Computed values

C in Si(001) at −2% strain under Bi at Δμ = −0.35 eV was studied in LDA, where its excess surface free energy per unit area equals 1.04 J/m^2, its avg. surface stress equals -1.01 N/m, its distance from a phase boundary equals 0.30 eV and its segregation energy (E_segr) equals 0.333 eV.